{"compound": "Zr2Mo3Ge4", "space_group": "P21/c", "method": "DFT-r2SCAN", "states at the Fermi level [per eV per atom]": 0.63}